First-principles data

MoO2(OH)2·H2O [No. 7] / r2SCAN+rVV10 shifted to the HSE06 gap / direct absorption edge (α = 1 μm⁻¹): 4.50 eV / calculated optical absorption onset relative to E_g: 0.56 eV / direct absorption edge (α = 10 μm⁻¹): 4.99 eV / α at 589 nm (direct transitions only): 0.00 per μm / η_max of an ideal 0.5 μm thick solar cell (direct transitions only): 0.0 %
cristobalite-type phosphorus oxynitride [No. 24] / r2SCAN shifted to the HSE06 gap / direct absorption edge (α = 1 μm⁻¹): 7.26 eV / calculated optical absorption onset relative to E_g: 0.52 eV / direct absorption edge (α = 10 μm⁻¹): 7.68 eV / α at 589 nm (direct transitions only): 0.00 per μm / η_max of an ideal 0.5 μm thick solar cell (direct transitions only): 0.0 %
C26H30N2NiO4P2S4 [P-1] / r2SCAN+rVV10 shifted to the HSE06 gap / direct absorption edge (α = 1 μm⁻¹): 3.66 eV / calculated optical absorption onset relative to E_g: 0.21 eV / direct absorption edge (α = 10 μm⁻¹): 4.45 eV / α at 589 nm (direct transitions only): 0.00 per μm / η_max of an ideal 0.5 μm thick solar cell (direct transitions only): 0.5 %
Ti2O(PO4)2·2H2O [No. 2] / r2SCAN shifted to the HSE06 gap / direct absorption edge (α = 1 μm⁻¹): 4.71 eV / calculated optical absorption onset relative to E_g: 0.20 eV / direct absorption edge (α = 10 μm⁻¹): 4.90 eV / α at 589 nm (direct transitions only): 0.00 per μm / η_max of an ideal 0.5 μm thick solar cell (direct transitions only): 0.0 %